{"formula": "rhombohedral Ca₄Zn₃Al", "sg": "R3̄m", "xc": "r2SCAN", "spectral width of the hyperbolic regime [eV]": 0.00, "mean imaginary part of the interband dielectric function from 800 to 2500 nm": 9.6}
{"formula": "hexagonal MgCuSb", "sg": "P6₃/mmc", "xc": "r2SCAN", "calculated energy band gap [eV]": 0.0}
{"formula": "tetragonal LaPtGeSi₂", "sg": "I4mm", "xc": "r2SCAN", "mean imaginary part of the interband dielectric function from 800 to 2500 nm": 27}
{"formula": "orthorhombic C₅H₄O₃", "sg": "P2₁2₁2₁", "xc": "r2SCAN+rVV10", "E_above_hull [meV/atom]": 247, "E_coh per atom [eV/atom]": 5.16, "ρ [g/cm³]": 1.60}
{"formula": "orthorhombic Ti₃Ir₂Zn₂", "sg": "Cmmm", "xc": "r2SCAN", "density of states at the Fermi level [per eV per atom]": 0.66}
{"formula": "LiGa4VO8", "sg": "C2/m", "xc": "r2SCAN+U", "conduction-band density-of-states effective mass [m_e]": 0.47, "effective density of states at the conduction band edge at 300 K [per cm³]": 8.1e+18, "energy difference from the first conduction band to the next with the same spin [eV]": 0.29, "effective hole mass [m_e]": 24, "density-of-states mass md* for holes [m_e]": 12, "Nv at 300 K [per cm³]": 1.1e+21}
{"formula": "monoclinic P₄O₆ (phosphorus(III) oxide)", "sg": "P2₁/m", "xc": "r2SCAN+rVV10", "nearest-neighbour P–O distance [Å]": 1.64}
{"formula": "monoclinic Ba₂CaIn₂P₄", "sg": "C2/m", "xc": "r2SCAN+rVV10", "c-axis hole effective mass [m_e]": 0.33, "mh* along b [m_e]": 3.0, "mh* normal to the bc plane [m_e]": 5.6}